## VCoGe (space group Pnma), (100) facet, 6.0 Å film
BEEF-vdW results
WF: 3.80 eV

## CrNi5 (space group Amm2)
GGA-PBEsol results
formation energy from the elements: 0.02 eV atom⁻¹

## ScBi4SbTe9 (space group Cm), Pb-for-Bi substitution (site 3 of 4), 1 in 12
r²SCAN+D3(BJ) results
ΔE_sub: 0.09 eV

## ZrV2Ru3 (space group P4/mmm)
GGA-PBEsol results
formation energy from the elements: -0.33 eV atom⁻¹

## CdSb2 (space group P-3m1), P-for-Sb substitution, 1 in 18
BEEF-vdW results
density of states within about 0.4 eV of the Fermi energy: 0.441 states/eV per atom

## ordered In0.6Ga0.4N (space group I-4m2), Sc-for-In substitution (site 2 of 2), 1 in 15
HSE results
remark: doubtful: it includes the strain energy of another functional's geometry
ΔE_sub: -3.67 eV

## InGaAl3As5 (space group Cm), neutral As vacancy (site 4 of 5), 30-atom cell, from the pure elements
PET-OMat-S (machine-learned potential) results
formation energy E_f: 3.13 eV

## Y3FeAg, thin film exposing the (010) face, about 8 Å thick (on the ordered crystal's own axes)
GGA-PBEsol results
WF: 2.98 eV

## Y3GaSe2 (space group Immm), (010) facet, 5.7 Å film
HSEsol results
computed electronic band gap: 0.00 eV

## YCuOSe (space group P4/nmm)
evGW0@r²SCAN results
computed electronic band gap: 2.19 eV
lab value: optical gap 2.58 eV (polycrystal, bulk sample)

## Hf2ZrS4Se2 (space group P-3m1), neutral Zr self-interstitial, 36-atom cell
r²SCAN+D3(BJ) results
remark: doubtful
net spin magnetic moment per cell: 0.445 μ_B
largest single-site spin moment (m_max): 0.044 μ_B

## FeCo2B, thin film exposing the (010) face, about 10 Å thick
LDA results
WF: 4.59 eV

## GaAl4Sb5 (space group I-4m2)
SCAN results
computed minimum vertical band gap: 1.061 eV
lab value: Al0.8Ga0.2Sb (alloy, F-43m): band gap 1.49 eV (300 K, cast ingot, p-type 8.6e17 to 2.8e18 cm-3, optical)

## AgF (silver monofluoride) (space group P63/mmc), (10-10) facet, 13.2 Å film
r²SCAN results
mean nearest-neighbour (NN) spacing: 2.395 angstrom
film thickness measured between the outermost atomic centers: 11.83 angstrom
shortest interatomic distance: 2.326 angstrom

## ordered Ga0.5Al1.5NP (space group Cm), (010) facet, 5.2 Å film
r²SCAN results
ionisation energy: 5.55 eV

## MgCaO2 (space group Pmmn)
PET-OMAD-S+D3(BJ) (machine-learned potential) results
incompressibility: 138 GPa

## SnGe5 (space group P21), neutral Ge interstitial, 24-atom cell
HSE results
computed energy gap between occupied and unoccupied states: 0.000 eV

## Zr3Ti3GeSi2 (space group P-62m)
PBEsol+DMFT results
largest persistent d-electron local moment in the paramagnet: 0.109 μ_B
highest instantaneous on-site magnetic moment of the d electrons: 1.632 μ_B
quasiparticle mass enhancement factor m*/mb: 1.111

## CaSnO3 (space group R-3), Ga substituting for Sn, 25% Ga
SCAN+rVV10 results
net spin magnetic moment per cell: 0.999 μ_B
largest single-site spin moment (m_max): 0.161 μ_B

## YHBr2 (space group R3m), neutral H self-interstitial, 28-atom cell
rVV10 results
computed largest energy gap near the Fermi level: 3.477 eV
computed energy gap between occupied and unoccupied states: 0.000 eV

## CrRhPtPd (space group P4mm)
r²SCAN results
density of states within about 0.4 eV of the Fermi energy: 0.818 states/eV per atom
largest single-site spin moment (m_max): 2.785 μ_B

## ZrIrCuAl (space group F-43m), (110) facet, 8.9 Å film
LDA results
density of states within about 0.2 eV of the Fermi energy: 0.606 states/eV per atom

## ScRuNiSi2 (space group I-4m2), (100) facet, 11.5 Å film
HSE results
remark: doubtful: it includes the strain energy of another functional's geometry
surface energy per unit area: 2.27 J/m^2

## Ti2Pt9Ge (space group P4/mmm), neutral Pt vacancy (site 3 of 4), 24-atom cell
MGGAC results
remark: doubtful: the average over energy may be far from the value at the Fermi level itself, and can even change the other way
density of states within about 0.4 eV of the Fermi energy: 0.407 states/eV per atom

## CaNiSb2 (space group P4/nmm), neutral Ca vacancy, 32-atom cell
HSE results
density of states within about 0.4 eV of the Fermi energy: 0.424 states/eV per atom

## Ni6SiS2 (space group I4mm)
MACE-MPA-0 (machine-learned potential) results
formation energy from the elements: -0.38 eV atom⁻¹

## In8Sn3 (space group C2/m), (100) facet, 10.2 Å film
HSE results
WF: 3.85 eV

## CaNi2 (space group P63/mmc)
HSE results
density of states within about 0.4 eV of the Fermi energy: 0.352 states/eV per atom

## Mo3B2 (space group P4/mbm)
HSE03 results
density of states within about 0.4 eV of the Fermi energy: 0.417 states/eV per atom

## Mg2AlGa3O8 (space group R-3m)
SG4 results
total (electronic + ionic) dielectric constant: 9.8

## TaMoS3Se (space group Pmc21)
r²SCAN results
remark: doubtful: it includes the strain energy of another functional's geometry
formation energy from the elements: -1.04 eV atom⁻¹

## Co2Al5 (space group P63/mmc), Ga-for-Co substitution (12-fold site), 1 in 8
GGA-PBEsol results
density of states within about 0.4 eV of the Fermi energy: 0.360 states/eV per atom